{"formula": "trigonal Hg₃Zn₃SeTe₅", "sg": "P3m1", "xc": "PBE+D3", "remark": "doubtful: it includes the strain energy of another functional's geometry", "enthalpy of formation [eV/atom]": -0.2}